Calculated properties

Calculations on Ti2V4Al3C3 (C2/c) with DFT (r2SCAN) yield a colour CIELAB (L*) of 74, a colour CIELAB (a*) of -2, a colour CIELAB (b*) of 1 and a colour CIELAB (C*) of 2.